In-Ga-Zn oxide (amorphous, 4:2:3 metal atomic ratio), O atom (neighbours Ga at 1.80 Å (which has 4 O), Zn at 2.02 Å (5 O), In at 2.05 Å (5 O)), defect-free, quenched sample 5, 1 eV broadening, energy scale calibrated to ZnO's measured peak
functional: r2SCAN with half a core hole
remark: such values missed their lab check; a learned potential made the glass
peak energy of the O K-edge absorption (5th of 5 peaks): 547.2 eV

non-crystalline Ga-Zn oxide of metal composition Ga:Zn = 1:1, O atom (neighbours Ga at 1.81 Å (which has 4 O), Ga at 1.83 Å (4 O), Zn at 2.04 Å (4 O); 2.28 Å from the defect) at an O vacancy (charge +2; the missing O was bonded to 1 Ga and 3 Zn; nearest metals Zn at 2.0 Å, Zn at 2.3 Å, Zn at 2.5 Å, Ga at 3.2 Å and Ga at 3.2 Å), 1 eV broadening, energy scale calibrated to ZnO's measured peak
functional: LAK with a full core hole on r2SCAN geometries
remark: such values missed their lab check; a learned potential made the glass; includes a lasting rearrangement of the glass
peak energy of the O K-edge absorption (5th of 5 peaks): 545.1 eV